Calculated properties

- Mg₄Rh₂AgAuSb₄ (space group I4̄): r2SCAN+rVV10 shear elastic modulus 31 GPa, tensile modulus 84 GPa
- LiGaTi₂N₄ (space group I4̄), Ti-site Al: derived from HSE06, and from the study of a defect (r2SCAN, against HSE06's band edges) depth of the dopant acceptor level from the nearest band edge 0.99 eV
- Hf₅Pt₂Cu₃In₃Sn₂ (space group R3m): HSE06 hybrid DFT calculated smallest direct gap 0.94 eV, bandgap calculated with spin–orbit coupling (SOC) 0.30 eV
- CsAlGeO₄ (space group Pma2): HSE06 hybrid DFT calculated smallest direct gap 4.67 eV, bandgap calculated with spin–orbit coupling (SOC) 4.66 eV
- CuPt-ordered In₂AsP: HSE06 hybrid DFT calculated electronic band gap 0.76 eV
- Li₂ZnSiSe₂S₂ (space group Pmn2₁): r2SCAN meta-GGA shear elastic modulus 18 GPa, tensile modulus 48 GPa
- Bi₃₁MoAs₁₆S₃₂ (space group Pm): r2SCAN+rVV10 E_f -0.29 eV per atom
- La₃Nb₂N₆ (space group I4/mmm): r2SCAN meta-GGA net spin moment 0.00 μB/atom
- CsSc₄S₆ (space group C2/m): r2SCAN meta-GGA E_f -2.14 eV per atom
- Al₅Cr₂V₅O₁₈ (space group P3̄), (0001) surface plane: r2SCAN meta-GGA (remark: on (0001), next to Cr and O) E_FS(H₂ dissociation, adjacent fragments, r²SCAN) 0.07 eV
- CsPaS3 (space group Pm-3m), elements: metals: r2SCAN+rVV10 ΔE for the lowest-energy site swap of two unlike atoms 4.51 eV
- PbInI₃ (space group R3̄): HSE06+D3 cell volume per atom 43.0 Å³/atom
- Ruddlesden-Popper Sr2TiO4 (space group I4/mmm): HSE06 hybrid DFT calculated smallest direct gap 3.71 eV
- Fe₃Ga₂ (space group I4/mmm): r2SCAN meta-GGA maximum local magnetic moment 2.73 μ_B, saturation magnetization 1.38 T, magnitude of the spin polarisation P at the Fermi energy 45 %, E(lowest non-FM order) − E(FM) 18 meV per magnetic atom
- YAu₃ (space group Pmmn), (010) surface plane: r2SCAN meta-GGA E_surf 1.02 J/m^2
- MnFeSn4 (space group P4/m): r2SCAN meta-GGA bulk modulus 64 GPa